Calculated properties

Q: What does r²SCAN give for hexagonal AuSc4N3 (P6_3/mmc, hexagonal)?
A: The relative change in magnetic moment per unit volumetric strain, (dM/M)/(dV/V) is -0.14 and the K is 161 GPa.

Task: estimate the r²SCAN result for trigonal Sc3HfZn8 (P3m1, trigonal).
Answer: relative change in magnetic moment per unit volumetric strain, (dM/M)/(dV/V) 0.98 and K 97.4 GPa

Task: estimate the r²SCAN result for tetragonal CoPd2Pt5 (I4/mmm, tetragonal).
Answer: relative change in magnetic moment per unit volumetric strain, (dM/M)/(dV/V) 0.34 and K 232 GPa

Task: estimate the r²SCAN result for MnCo2Ga8 (Cmmm).
Answer: relative change in magnetic moment per unit volumetric strain, (dM/M)/(dV/V) 1.71 and K 88.3 GPa

Q: What does r²SCAN give for tetragonal CrRuZn (I4mm, tetragonal)?
A: The relative change in magnetic moment per unit volumetric strain, (dM/M)/(dV/V) is 1.32 and the K is 168 GPa.

Q: What does r²SCAN give for MnPd4PtAs (P4/mmm)?
A: The relative change in magnetic moment per unit volumetric strain, (dM/M)/(dV/V) is 0.20 and the K is 169 GPa.

Q: What does r²SCAN give for tetragonal Bi2IrO6 (P4_2/mnm, tetragonal)?
A: The relative change in magnetic moment per unit volumetric strain, (dM/M)/(dV/V) is 3.02 and the K is 122 GPa.

Task: estimate the r²SCAN result for monoclinic CoMn2Ti2S8 (C2/m, monoclinic).
Answer: relative change in magnetic moment per unit volumetric strain, (dM/M)/(dV/V) 0.33 and K 61.2 GPa

Task: estimate the r²SCAN result for Mn2Pd4Pt3 (C2/m).
Answer: relative change in magnetic moment per unit volumetric strain, (dM/M)/(dV/V) 0.36 and K 187 GPa

Q: What does r²SCAN give for tetragonal Fe5B3 (I4/mcm, tetragonal)?
A: The relative change in magnetic moment per unit volumetric strain, (dM/M)/(dV/V) is 0.95 and the K is 228 GPa.

Q: What does r²SCAN+U give for orthorhombic Ba2Fe2O5 (Imma, orthorhombic)?
A: The relative change in magnetic moment per unit volumetric strain, (dM/M)/(dV/V) is 0.09 and the K is 113 GPa.

Task: estimate the r²SCAN result for tetragonal La2FeN2 (I4/mmm, tetragonal).
Answer: relative change in magnetic moment per unit volumetric strain, (dM/M)/(dV/V) 0.56 and K 114 GPa

Q: What does r²SCAN give for BaSr5Mg4 (P4/mmm)?
A: The relative change in magnetic moment per unit volumetric strain, (dM/M)/(dV/V) is 1.65 and the K is 16.3 GPa.

Task: estimate the r²SCAN result for monoclinic Tb4Fe3B6 (C2/m, monoclinic) (remark: 4f moments left out).
Answer: relative change in magnetic moment per unit volumetric strain, (dM/M)/(dV/V) 1.49 and K 98.4 GPa

Q: What does r²SCAN give for tetragonal TaNi2B2 (I4/mmm, tetragonal)?
A: The relative change in magnetic moment per unit volumetric strain, (dM/M)/(dV/V) is 3.25 and the K is 297 GPa.

Task: estimate the r²SCAN result for orthorhombic MnIr3Zn2 (Cmmm, orthorhombic).
Answer: relative change in magnetic moment per unit volumetric strain, (dM/M)/(dV/V) 0.88 and K 232 GPa

Task: estimate the r²SCAN result for tetragonal Ba2SrMg (P4/mmm, tetragonal).
Answer: relative change in magnetic moment per unit volumetric strain, (dM/M)/(dV/V) 2.01 and K 12.1 GPa

Q: What does r²SCAN give for La6GaAl (I4/mmm)?
A: The relative change in magnetic moment per unit volumetric strain, (dM/M)/(dV/V) is 1.28 and the K is 33.8 GPa.

Q: What does r²SCAN+rVV10 give for Co2TaTe2 (Pnma)?
A: The relative change in magnetic moment per unit volumetric strain, (dM/M)/(dV/V) is 0.71 and the K is 40.5 GPa.

Task: estimate the r²SCAN result for orthorhombic Co5Si (Pmmn, orthorhombic).
Answer: relative change in magnetic moment per unit volumetric strain, (dM/M)/(dV/V) 0.48 and K 190 GPa

Task: estimate the r²SCAN result for rhombohedral Ag4InF8 (R-3m, rhombohedral).
Answer: relative change in magnetic moment per unit volumetric strain, (dM/M)/(dV/V) 0.02 and K 24.8 GPa

Task: estimate the r²SCAN result for orthorhombic AgBiCuO4 (Imma, orthorhombic).
Answer: relative change in magnetic moment per unit volumetric strain, (dM/M)/(dV/V) 0.05 and K 102 GPa

Q: What does r²SCAN give for La2Ga2Sn (Cmcm)?
A: The relative change in magnetic moment per unit volumetric strain, (dM/M)/(dV/V) is -0.76 and the K is 63.4 GPa.

Q: What does r²SCAN give for tetragonal Ti4MoCu3 (P4/mmm, tetragonal)?
A: The relative change in magnetic moment per unit volumetric strain, (dM/M)/(dV/V) is 0.81 and the K is 142 GPa.

Q: What does r²SCAN give for orthorhombic Sc3Co2In3 (Immm, orthorhombic)?
A: The relative change in magnetic moment per unit volumetric strain, (dM/M)/(dV/V) is 1.07 and the K is 81.4 GPa.

Q: What does r²SCAN give for tetragonal TiVPt6 (P4/mmm, tetragonal)?
A: The relative change in magnetic moment per unit volumetric strain, (dM/M)/(dV/V) is 0.82 and the K is 253 GPa.

Task: estimate the r²SCAN result for orthorhombic V3Ni5 (Cmmm, orthorhombic).
Answer: relative change in magnetic moment per unit volumetric strain, (dM/M)/(dV/V) 5.82 and K 208 GPa

Q: What does r²SCAN give for tetragonal CrMnCo2 (P4/mmm, tetragonal)?
A: The relative change in magnetic moment per unit volumetric strain, (dM/M)/(dV/V) is 0.88 and the K is 139 GPa.

Task: estimate the r²SCAN result for orthorhombic V3GaN (Cmcm, orthorhombic).
Answer: relative change in magnetic moment per unit volumetric strain, (dM/M)/(dV/V) 15.8 and K 153 GPa

Q: What does r²SCAN give for rhombohedral Sc2Ni3Sn2 (R3m, rhombohedral)?
A: The relative change in magnetic moment per unit volumetric strain, (dM/M)/(dV/V) is 1.45 and the K is 120 GPa.

Task: estimate the r²SCAN result for Sc6CuSe2 (P-62m).
Answer: relative change in magnetic moment per unit volumetric strain, (dM/M)/(dV/V) 3.94 and K 79.8 GPa

Q: What does r²SCAN give for monoclinic MnPd8Al2 (C2/m, monoclinic)?
A: The relative change in magnetic moment per unit volumetric strain, (dM/M)/(dV/V) is 0.26 and the K is 164 GPa.